{"formula": "GaScYN₃", "sg": "P3m1", "xc": "revPBE", "hole mass (harmonic mean over directions) [m_e]": 0.650}
{"formula": "Ti₂SrBaO₆", "sg": "Amm2", "xc": "SevenNet-0+D3(BJ) (machine-learned potential)", "formation energy [eV per atom]": -3.2}